Compound, Space group, Functional, "Size of the spin moment μS per cobalt atom with spin-orbit interaction, neglecting 4f moments [μB]"
monoclinic Nd₂CoPtO₆, P2₁/c, r2SCAN+U, 2.57